When monoclinic Ba3CaLa2N4 (Pm, #6) (at p = 4.5 GPa) is calculated with r2SCAN, the longest La bond length in the first coordination shell is 2.659 Å and the ΔV/V0 is -11.56 %.
When rhombohedral LaAlO3 (R-3c) (+1.5% shear strain between [0001] and [11-20]) is calculated with r2SCAN (remark: doubtful: two programs disagree under PBEsol), the longest La bond length in the first coordination shell is 2.861 Å.
When orthorhombic SrLaCuS3 (Cmcm, #63) (+1.6% [010] uniaxial strain) is calculated with r2SCAN, the longest La bond length in the first coordination shell is 2.884 Å and the avg. transverse strain εT is -0.398 %.
When orthorhombic BaLa2O4 (Cmcm, #63) is calculated with r2SCAN, the longest La bond length in the first coordination shell is 2.564 Å.
We ran r2SCAN on monoclinic LaCe2Sn3Bi6 (C2/m, #12) (+3% [010] uniaxial strain) and found that its longest La bond length in the first coordination shell is 3.654 Å and its avg. transverse strain εT is -1.030 %.
We ran r2SCAN on monoclinic La4PdPt3Si4 (C2, #5) (biaxially strained by +2% in the (001) plane) and found that its longest La bond length in the first coordination shell is 3.349 Å and its ε⊥ (normal to the (001) plane) is -2.057 %.
When monoclinic LaPt4CuGa2 (C2/m, #12) (biaxially strained by +0.75% in the (001) plane) is calculated with r2SCAN, the longest La bond length in the first coordination shell is 3.129 Å and the ε⊥ (normal to the (001) plane) is -0.770 %.
We ran r2SCAN on orthorhombic La4Ge2SSe (Cmmm, #65) (at p = 0.5 GPa) and found that its longest La bond length in the first coordination shell is 3.102 Å and its ΔV/V0 is -0.744 %.